{"formula": "W5Mo", "sg": "Cmmm", "xc": "optB88-vdW", "D(E) averaged from about 0.2 eV below to about 0.2 eV above EF [states/eV per atom]": 0.516}
{"formula": "(010) ordered Zr0.5Ti0.5Si2 surface", "sg": "Pmmn", "case": "7.2 Å thick film", "xc": "r²SCAN", "remark": "doubtful: it includes the strain energy of another functional's geometry", "γ_surf [J/m2]": 1.59}